## GaAl$_5$P$_6$ [P-4m2], point defect Ge$_{\mathrm{Al}}$ (site 3 of 3), 1 of 20 replaced
r2SCAN results
lattice parameter along the a axis: 3.880 angstrom
cell parameter along the c axis: 16.34 angstrom
average bond length at the dopant site (4 nearest neighbors): 2.395 angstrom
change in cell volume per atom: -0.055 %

## Y5Bi4Se [I4/m], neutral Y vacancy (next to 5 Bi and 1 Se), 30-atom cell, from the pure elements
HSE06 results
remark: doubtful: it includes the strain energy of another functional's geometry
ΔE$_f$: 2.81 eV

## CoAlF6 [R-3], (10-10) surface, 7.2 Å film
PBEsol results
E$_{vac}$ − E$_F$: 8.40 eV

## TaW$_5$ [C2/m], (110) face, 12.0-Å-thick slab
PBEsol results
E$_{vac}$ − E$_F$: 4.17 eV

## ZnGeSbP [I2$_1$2$_1$2$_1$]
HSE06 results
m$_h$* (harmonic average over directions): 0.138 mₑ
enthalpy of mixing ΔH$_{mix}$ from the I-42d end members ZnGeP$_2$ and ZnGeSb$_2$: 68.82 meV/atom

## Hf5Si3 [P63/mcm], Ti substituting for Si, 1 in 12
r2SCAN results
lattice parameter along the a axis: 7.887 angstrom
cell parameter along the c axis: 5.512 angstrom
average bond length at the dopant site (11 nearest neighbors): 2.882 angstrom
change in cell volume per atom: 1.260 %

## Y$_4$Ag$_4$Se$_3$STe$_4$ [Pm]
MACE-MPA-0 (machine-learned potential) results
heat of formation: -1.11 eV atom⁻¹

## strontium iodide (SrI$_2$) [Pbca], point defect Te$_{\mathrm{I}}$ (3-fold site), 1 of 16 replaced
PBEsol results
remark: doubtful: two programs disagree under PBEsol
maximum spin magnetic moment on a single atom: 0.626 Bohr magnetons